First-principles data

1. V2RbCsN4 (space group F-43m, no. 216), under biaxial strain of -2.4% in the (001) plane: hybrid DFT (HSE06) volume 17 Å³/atom
2. TaW7 (space group C2/m), -1.6% uniaxial strain along [100]: hybrid DFT (HSE06) volume 16 Å³/atom
3. ilmenite SnZnO3, P = 10 GPa: vdW-DF2 volume 12 Å³/atom
4. C8H5ClP4 (space group P-1): r²SCAN+D3(BJ) volume 14 Å³/atom